Computed values

fluorinated anatase TiO2(101) with 5.2 terminal and 5.2 bridging F per nm², after replacement of 3.4 O per nm² by 2 F each, reaction O(surface) + 2 HF(g) → 2 F(surface) + H2O(g), A = 1.16 nm² per surface cell; RPBE//r2SCAN+rVV10 (remark: not checked against measurements; a rebuilt layer, which a real surface needn't reach); coverage-averaged reaction energy, 0 → this coverage -0.76 eV; avg. reaction energy, initial coverage 2.6 nm⁻², final coverage as stated -0.88 eV
scission of the In-O linkage in In(OH)2(H2O)-OSn(OH)3, a cluster model for an oxide containing In, Ga, Zn or Sn such as IGZO or ITO, by HF in water, extra explicit waters: 3, etchant: 1 M, path: new group binds to the metal first; ωB97M-V/SMD//B3LYP-D4 (remark: this method missed its lab check; the metal has fewer neighbors than in many solids, so may react far more easily than its film; the metal may hold too few waters; ωB97M-V's barriers on metals are below measured ones; forms with a further bridge, which can be much lower, were left out); electronic part (gas phase) of the Gibbs activation barrier at 25 °C -16.5 kJ/mol; implicit solvation contribution to the free energy barrier at 25 °C 60.2 kJ/mol; vibrational zero-point term in the activation Gibbs energy at T = 25 °C 0.2 kJ/mol; thermal enthalpy contribution to ΔG‡ at 25 °C -3.8 kJ/mol; entropy correction (-TΔS) to the Gibbs activation energy at 25 °C 7.2 kJ/mol
single Cl atom bound to the Si-terminated tetragonal WSi2(112) slab already carrying 7.2 N adatoms per nm², lateral cell area: 1.24 nm²; rev-vdW-DF2 (remark: the surface itself rearranges); net charge of the adsorbed species by Bader analysis -0.74 e; change in work function due to adsorption 0.31 eV; highest unscaled harmonic adsorbate frequency ω_max 338 cm-1
O vacancy filled by one H in amorphous In-Ga-Mg oxide, In:Ga:Mg atomic ratio 1:1:1; HISS (remark: a learned potential made the glass; not checked against measurements; leaves out levels buried in the valence band; some of its traps are shallow in r2SCAN, and may ionise in a larger cell); σ(occupied KS defect level) over sites, q = -1 0.34 eV
freestanding ZrO2 membrane with (001) faces and 6 cation layers, derived from the monoclinic P21/c polymorph, unpassivated slab, 2×1 in-plane supercell, 1 Sr in place of Zr and 1 missing O per 54 Å², dopants in the second cation plane; r2SCAN on r2SCAN+rVV10 geometries (remark: the same calculation in r2SCAN+rVV10 missed its lab check; the doped film is only metastable with the dopants in the middle); ΔE_seg from the slab center, negative if favorable -0.760 eV per Sr
Ge(110), with one H on each top Ge atom, etch step (*Ge)(*GeH)2GeCl + H2O(g) → (*Ge)(*GeH)GeCl(OH) + *GeH2 (H2O breaking the Ge-Ge chain bond), 1.36 nm² cell; transition-state theory on RPBE//r2SCAN+rVV10 (remark: r2SCAN+rVV10 missed its lab check on barriers); base-10 logarithm of the reaction rate in s⁻¹ per unoccupied site, starting from the gaseous reactant at 1 Torr and 25 °C -42.8; base-10 logarithm of the reaction rate in s⁻¹ per unoccupied site, starting from the gaseous reactant at 1 Torr and 250 °C -23.4; base-10 logarithm of the reaction rate in s⁻¹ per unoccupied site, starting from the gaseous reactant at 1 Torr and 600 °C -12.9
a-InZnO (In:Zn = 1:5), O atom (bonded to 1 In and 3 Zn; 3.26 Å from the defect) at an O vacancy holding two H (charge +2; as one H on metal and a hydroxyl; the missing O was bonded to 4 Zn; nearest metals Zn at 1.9 Å, Zn at 2.0 Å, Zn at 2.2 Å, Zn at 2.4 Å and Zn at 2.7 Å); LAK on r2SCAN geometries (remark: such values missed their lab check; a learned potential made the glass); oxygen-17 quadrupolar coupling C_Q 2.08 MHz
aqueous-phase Ge–Ge cleavage reaction of Ge(OH)F2-GeH3 (a cluster model for Ge) with F⁻, 3 additional explicit water molecules, 1 M etchant, associative pathway, not the lowest path found; LC-ωPBE-D3(BJ)/SMD//B3LYP-D4 (remark: this method missed its lab check; the vibrations don't confirm a saddle; ωB97M-V's barriers for Ge and SiGe are far above those from measured etch rates); ΔG‡(25 °C, largest rise from reactants or any earlier minimum) 159.1 kJ/mol
bare WC(0001), ending in W, ordered monolayer of the carboxylic acid C5H10O2 (R-COOH → RCOO* + ½ H2, R = butyl), packing density 5.47 molecules/nm², 2 per supercell; rev-vdW-DF2 (remark: not checked against measurements); work function Φ of the uncoated substrate 5.13 eV
α-cristobalite SiO2(101) with 4.9 single silanols per nm², band of the symmetric C-H stretch of CH3 bonded to Si (3 modes per cell) at the reacting site before the step O-SiMe3* + AlMe2(OiPr) → O-AlMe(OiPr)* + SiMe4 (earlier: SiMe3(NMe2) binds at O-H and loses NMe2 as HNMe2), 1.6 nm² cell; PBEsol (remark: such values missed their lab check in r2SCAN+rVV10); ω_harm (intensity-weighted mean) 2945 cm-1
HfO2 (Pca21), C on O's site, on the O site with 4 Hf neighbours at a mean 2.18 Å, net spin 0 μB at charge +2 and 1 μB at charge +1, in a metastable form at charge +2; r²SCAN (remark: such barriers missed their lab check, and real ones can be far lower); classical e⁻ capture barrier (CCD curve crossing, q_initial = +2) 0.66 eV; activation barrier for capture of an electron at charge +2, Marcus model 0.64 eV; classical hole capture barrier at charge +1 from the configuration coordinate diagram 0.10 eV; Marcus activation energy for hole capture by the defect in charge state +1 0.06 eV
bare hexagonal La2O3(0001), F atom (bonded to Mo, and to La of the surface) of intact adsorbed MoF6, coverage 0.83 per nm²; r2SCAN ΔSCF on r2SCAN+rVV10 geometries (remark: not checked against measurements; partly dissociated, with a bond stretched by over 18%; at best metastable, as a reacted form is lower; a bond of the surface opens); initial-state term of ΔE_B(F 1s) relative to F attached to Mo in MoF6 gas -2.75 eV
molybdenum disilicide (I4/mmm, tetragonal), unsupported (110) film with a thickness of 2.94 nm, made, 13 layers of atoms, upper face decorated with ordered nitrogen adatoms (5.6 nm⁻²), J ∥ [1-10], T = 300 K; RPBE on rescaled r2SCAN geometries (remark: not checked against measurements); ballistic conductance normalised to width 6.15 G₀/nm; ballistic conductance normalised to cross-sectional area 0.160 ×10¹⁵ S/m²; ballistic conductance per unit area normalised by its bulk value 1.39; conductivity ratio σ/σ_bulk assuming equal, constant relaxation times 0.853; fraction of the adsorbate-free film's ballistic conductance along the same lattice direction 0.736
gaseous Fe(CO)4(PF3), name: tetracarbonyl(trifluorophosphine)iron; B2GP-PLYP-D3(BJ)//ωB97X-D3(BJ) (remark: not checked against measurements; the double hybrid and the other functionals disagree); IP_vert 10.00 eV; adiabatic IE 9.50 eV
otherwise clean GaP(001) with the 2×4 mixed-dimer reconstruction, reaction AsH2C(CH3)3(g) + CH3* → AsHC(CH3)3* + CH4(g) (exchange with a surface group; the molecule's H atom bonds to the surface group's C atom, and the rest of the molecule stays on the surface) at a surface Ga atom, hydrogen attached to an adjacent phosphorus atom, in-plane cell area 2.36 nm²; rev-vdW-DF2//r2SCAN+rVV10 (remark: not checked against measurements; the barrier may be largely the molecule's release from another site); activation energy from the adsorbed state 1.77 eV; barrier height measured from the separated reactants 0.91 eV; reverse barrier height measured from the adsorbed product state 2.14 eV
MoN (Pnma), Nb on Mo's site; r²SCAN; Bader charge on Nb 1.83 e; local magnetic moment on Nb 0 μ_B; relaxation volume ΔV_rel 1.7 Å³; closest Nb-N contact 2.16 angstrom; closest Nb-Mo contact 2.65 angstrom
gas-phase dissociative electron attachment e⁻ + SeH(NHtBu) → SeH⁻ + NHtBu; B2GP-PLYP-D3(BJ)//ωB97X-D3(BJ) (remark: not checked against measurements); thermochemical threshold at 0 K 0.15 eV
a-GaZnO (Ga:Zn = 5:1), O atom (bonded to 1 Ga and 2 Zn at 1.82 to 1.94 Å), defect-free, melt-quenched sample 6; HSE06 on r2SCAN geometries (remark: such values missed their lab check; a learned potential made the glass); oxygen-17 quadrupolar coupling C_Q 5.15 MHz
zinc blende Zn0.67Mg0.33O with Na on 8.33% of the cation sites and compensating vacancies on 4.17% of the O sites, stress-free, one quasi-random Zn28Mg16Na4O46 cell; r2SCAN+rVV10 (remark: not checked against measurements); unit-cell parameter a 4.585 angstrom
clean 2×1 surface of pseudomorphic Si0.5Ge0.5(001) with the Si in-plane lattice parameter (in-plane strain −2.0%), reaction SiH3CH3(g) → SiH2CH3* + H* (dissociative adsorption; SiH2CH3 goes to the Ge atom and H to the Si atom) at the two atoms of one dimer (bare Si and bare Ge), lateral cell area of 2.36 nm²; r2SCAN+rVV10 (remark: this method missed its lab check on barriers; one random arrangement of the alloy); activation energy from the adsorbed state 0.47 eV; E_TS − E(separated reactants) -0.20 eV; activation energy of the reverse reaction 1.74 eV; energetic span δE, max(E_j − E_i) with state j after state i 0.47 eV
reaction Al(Me-amd)(CH3)2* → Al(Me-amd)(CH3)* + CH3* on Al-terminated θ-CuAl2(001), Me-amd: N,N'-dimethylacetamidinate; harmonic transition-state theory on rev-vdW-DF2 (remark: this method missed its lab check on barriers; the barrier may be far too high, as the top wasn't joined to the reactant; no saddle, as the path falls straight to the products); log10 of the rate constant of the forward reaction in s⁻¹ at 200 °C 5.5; log10 of the rate constant of the forward reaction in s⁻¹ at 300 °C 6.6; log10 of the rate constant of the forward reaction in s⁻¹ at 400 °C 7.3; log10 of the reverse reaction rate per site in s⁻¹ at unit coverages and 300 °C 5.0; base-10 logarithm of the reactive sticking coefficient at 300 °C -0.2
elementary step Si3H8* → SiH3SiH2SiH2* + H* on TaSi2(10-12) (Si termination) with N(CH3)2 pre-adsorbed at 3.9 per nm², lateral cell area: 1.53 nm²; optB88-vdW//rev-vdW-DF2 (remark: the same calculation in rev-vdW-DF2 missed its lab check on clean surfaces' barriers; an adsorbed state may be short-lived; it may split as it lands; the surface itself rearranges; the layer rearranges into a higher form than its reference, and a lower one may exist); activation barrier relative to the adsorbed reactant 0.85 eV
BiSbTe3 (P2/m), Ca on Sb's site, an ordered alloy, with the pure elements as reservoirs; r2SCAN+rVV10 with HSE06 band edges (remark: an unsure finite-size correction; not checked against measurements); ΔH_f (E_F = E_VBM + E_g/2) -3.26 eV; thermodynamically stable charge state at E_F = E_VBM + E_g/2 -1 e
vacancy on an As site with F incorporated, near the interface of Al2O3 on GaAs(001) with As termination, top interface Al2O3/GaAs(001) with As termination, no. 1, 0.7 Å on the GaAs side; r²SCAN (remark: one site in one model; shallow levels aren't counted; its depth differs with its charge); sole stable charge state within the GaAs band gap 0.00 e